DFT results

scalar-relativistic r2SCAN gives an isolated neutral Kr–Zr atom pair (zero of energy at infinitely separated atoms, lowest electronic state obtained) (remark: not checked against measurements) a pair interaction energy at an interatomic distance of 0.3 Å of 9086.0 eV, a pair interaction energy at an interatomic distance of 0.35 Å of 6072.2 eV, a pair interaction energy at an interatomic distance of 0.4 Å of 4231.1 eV, a pair interaction energy at an interatomic distance of 0.45 Å of 3082.9 eV, a pair interaction energy at an interatomic distance of 0.5 Å of 2246.6 eV and a pair interaction energy at an interatomic distance of 0.6 Å of 1205.9 eV.
scalar-relativistic ωB97M-V predicts that an isolated neutral Cu–Sb atom pair (zero of energy at infinitely separated atoms, lowest electronic state obtained) (remark: not checked against measurements) has a pair interaction energy at an interatomic distance of 1.3 Å of 39.69 eV, a pair interaction energy at an interatomic distance of 1.4 Å of 24.75 eV, a pair interaction energy at an interatomic distance of 1.5 Å of 15.16 eV, a pair interaction energy at an interatomic distance of 1.6 Å of 8.925 eV, a pair interaction energy at an interatomic distance of 1.8 Å of 2.167 eV and a pair interaction energy at an interatomic distance of 2 Å of -0.666 eV.
scalar-relativistic PBE0 predicts that the Ag–Ag pair (neutral atoms, isolated) (zero of energy at infinitely separated atoms, lowest electronic state obtained) (remark: not checked against measurements) has a pair interaction energy at an interatomic distance of 0.35 Å of 8605.7 eV, a pair interaction energy at an interatomic distance of 0.4 Å of 5912.6 eV, a pair interaction energy at an interatomic distance of 0.45 Å of 4251.1 eV, a pair interaction energy at an interatomic distance of 0.5 Å of 3153.6 eV, a pair interaction energy at an interatomic distance of 0.6 Å of 1799.1 eV and a pair interaction energy at an interatomic distance of 0.7 Å of 1025.0 eV.
scalar-relativistic MP2 predicts that an isolated neutral H–Li atom pair (zero of energy at infinitely separated atoms, lowest electronic state obtained) (remark: not checked against measurements; less sure, as one determinant describes the pair poorly) has a pair interaction energy at an interatomic distance of 0.25 Å of 65.25 eV, a pair interaction energy at an interatomic distance of 0.3 Å of 47.95 eV, a pair interaction energy at an interatomic distance of 0.35 Å of 36.90 eV, a pair interaction energy at an interatomic distance of 0.4 Å of 29.30 eV and a pair interaction energy at an interatomic distance of 0.45 Å of 23.68 eV.
scalar-relativistic Hartree-Fock gives an isolated neutral Mg–Hf atom pair (zero of energy at infinitely separated atoms, lowest electronic state obtained) (remark: not checked against measurements; lacks spin-orbit coupling, which matters here) a pair interaction energy at an interatomic distance of 0.9 Å of 162.2 eV, a pair interaction energy at an interatomic distance of 1 Å of 109.2 eV, a pair interaction energy at an interatomic distance of 1.1 Å of 73.84 eV, a pair interaction energy at an interatomic distance of 1.2 Å of 50.15 eV, a pair interaction energy at an interatomic distance of 1.3 Å of 34.56 eV and a pair interaction energy at an interatomic distance of 1.4 Å of 24.31 eV.
scalar-relativistic LDA gives an isolated neutral S–Rh atom pair (zero of energy at infinitely separated atoms, lowest electronic state obtained) (remark: not checked against measurements) a pair interaction energy at an interatomic distance of 0.6 Å of 745.4 eV, a pair interaction energy at an interatomic distance of 0.7 Å of 450.7 eV, a pair interaction energy at an interatomic distance of 0.8 Å of 275.2 eV, a pair interaction energy at an interatomic distance of 0.9 Å of 163.4 eV, a pair interaction energy at an interatomic distance of 1 Å of 96.20 eV and a pair interaction energy at an interatomic distance of 1.1 Å of 56.45 eV.
scalar-relativistic LDA gives an isolated neutral Ca–In atom pair (zero of energy at infinitely separated atoms, lowest electronic state obtained) (remark: not checked against measurements) a pair interaction energy at an interatomic distance of 1.2 Å of 68.45 eV, a pair interaction energy at an interatomic distance of 1.3 Å of 46.98 eV, a pair interaction energy at an interatomic distance of 1.4 Å of 32.35 eV, a pair interaction energy at an interatomic distance of 1.5 Å of 22.39 eV, a pair interaction energy at an interatomic distance of 1.6 Å of 15.51 eV and a pair interaction energy at an interatomic distance of 1.8 Å of 7.416 eV.
scalar-relativistic ωB97M-V predicts that an isolated neutral C–Mo atom pair (zero of energy at infinitely separated atoms, lowest electronic state obtained) (remark: not checked against measurements) has a pair interaction energy at an interatomic distance of 0.9 Å of 57.88 eV, a pair interaction energy at an interatomic distance of 1 Å of 30.53 eV, a pair interaction energy at an interatomic distance of 1.1 Å of 14.68 eV, a pair interaction energy at an interatomic distance of 1.2 Å of 5.458 eV, a pair interaction energy at an interatomic distance of 1.3 Å of 0.139 eV and a pair interaction energy at an interatomic distance of 1.4 Å of -2.809 eV.
scalar-relativistic r2SCAN predicts that an isolated neutral B–As atom pair (zero of energy at infinitely separated atoms, lowest electronic state obtained) (remark: not checked against measurements) has a pair interaction energy at an interatomic distance of 0.35 Å of 971.5 eV, a pair interaction energy at an interatomic distance of 0.4 Å of 698.7 eV, a pair interaction energy at an interatomic distance of 0.45 Å of 501.9 eV, a pair interaction energy at an interatomic distance of 0.5 Å of 364.1 eV, a pair interaction energy at an interatomic distance of 0.6 Å of 201.2 eV and a pair interaction energy at an interatomic distance of 0.7 Å of 118.7 eV.
scalar-relativistic ωB97M-V gives an isolated neutral Mg–Te atom pair (zero of energy at infinitely separated atoms, lowest electronic state obtained) (remark: not checked against measurements; the basis may hold a barely bound electron too tightly) a pair interaction energy at an interatomic distance of 0.4 Å of 2234.2 eV.
scalar-relativistic ωB97M-V predicts that an isolated neutral Li–K atom pair (zero of energy at infinitely separated atoms, lowest electronic state obtained) (remark: not checked against measurements) has a pair interaction energy at an interatomic distance of 0.6 Å of 117.3 eV, a pair interaction energy at an interatomic distance of 0.7 Å of 78.81 eV, a pair interaction energy at an interatomic distance of 0.8 Å of 54.76 eV, a pair interaction energy at an interatomic distance of 0.9 Å of 38.06 eV, a pair interaction energy at an interatomic distance of 1 Å of 26.18 eV and a pair interaction energy at an interatomic distance of 1.1 Å of 17.92 eV.
scalar-relativistic PBE0 predicts that an isolated neutral Na–Sb atom pair (zero of energy at infinitely separated atoms, lowest electronic state obtained) (remark: not checked against measurements) has a pair interaction energy at an interatomic distance of 0.2 Å of 10066.5 eV, a pair interaction energy at an interatomic distance of 0.25 Å of 6197.6 eV, a pair interaction energy at an interatomic distance of 0.3 Å of 4104.6 eV, a pair interaction energy at an interatomic distance of 0.35 Å of 2863.1 eV, a pair interaction energy at an interatomic distance of 0.4 Å of 2040.3 eV and a pair interaction energy at an interatomic distance of 0.45 Å of 1470.7 eV.
scalar-relativistic LDA predicts that an isolated neutral Co–Pt atom pair (zero of energy at infinitely separated atoms, lowest electronic state obtained) (remark: not checked against measurements) has a pair interaction energy at an interatomic distance of 0.8 Å of 415.5 eV and a pair interaction energy at an interatomic distance of 0.9 Å of 242.3 eV.
scalar-relativistic ωB97M-V predicts that an isolated neutral Cu–Ta atom pair (zero of energy at infinitely separated atoms, lowest electronic state obtained) (remark: not checked against measurements; lacks spin-orbit coupling, which matters here) has a pair interaction energy at an interatomic distance of 1 Å of 144.0 eV, a pair interaction energy at an interatomic distance of 1.1 Å of 87.88 eV, a pair interaction energy at an interatomic distance of 1.2 Å of 53.98 eV, a pair interaction energy at an interatomic distance of 1.3 Å of 33.38 eV, a pair interaction energy at an interatomic distance of 1.4 Å of 20.79 eV and a pair interaction energy at an interatomic distance of 1.5 Å of 12.97 eV.
scalar-relativistic Hartree-Fock gives an isolated neutral N–Os atom pair (zero of energy at infinitely separated atoms, lowest electronic state obtained) (remark: not checked against measurements; lacks spin-orbit coupling, which matters here) a pair interaction energy at an interatomic distance of 0.8 Å of 136.6 eV, a pair interaction energy at an interatomic distance of 0.9 Å of 76.32 eV, a pair interaction energy at an interatomic distance of 1 Å of 42.37 eV, a pair interaction energy at an interatomic distance of 1.1 Å of 22.91 eV, a pair interaction energy at an interatomic distance of 1.2 Å of 11.74 eV and a pair interaction energy at an interatomic distance of 1.3 Å of 5.513 eV.
scalar-relativistic CCSD(T) gives an isolated neutral Ni–Te atom pair (zero of energy at infinitely separated atoms, lowest electronic state obtained) (remark: not checked against measurements) a pair interaction energy at an interatomic distance of 1.2 Å of 60.40 eV, a pair interaction energy at an interatomic distance of 1.3 Å of 37.86 eV, a pair interaction energy at an interatomic distance of 1.4 Å of 22.99 eV, a pair interaction energy at an interatomic distance of 1.5 Å of 13.49 eV and a pair interaction energy at an interatomic distance of 1.6 Å of 7.347 eV.